First-principles data

- (2×2)-O/Ru(0001) (0.25 ML, hcp hollow), surface O atom (bonded to Ru, and to Si of the adsorbate; 0.8 Å above the adsorbate-free surface's top heavy atom) beside reacted SiHCl3 (split into Cl2Si (on O and Ru), H (on Ru) and Cl (on Ru)), adsorbate coverage of 0.99 per nm²: PBEsol ΔSCF on r2SCAN+rVV10 geometries (remark: its lab check passed, but had no case like this; other products may be lower) oxygen 1s electron binding energy below the Fermi level after calibration against a single experimental peak 529.44 eV
- α-cristobalite SiO₂(101) surface with 4.9 single silanol groups per nm², surface O atom (bonded to H and Si, and to Hf of the adsorbate; level with the adsorbate-free surface's top heavy atom) beside the adsorbed product of the step O-HfBr3* + NH3 → O-HfBr2(NH2)* + HBr (earlier: HfBr4 binds at O-H and loses Br as HBr), adsorbate coverage of 0.61 per nm²: r2SCAN ΔSCF on r2SCAN+rVV10 geometries (remark: its lab check passed, but had no case like this; the product may have lower forms) binding energy Eb of the oxygen 1s level with respect to the vacuum level of the surface without adsorbates (calibrated to one measured line) 539.52 eV, O 1s core-level shift with respect to the substrate line 1.55 eV, O 1s core-level shift excluding final-state screening, relative to the same line of the substrate 1.43 eV, final-state contribution to the O 1s core-level shift relative to the substrate peak 0.12 eV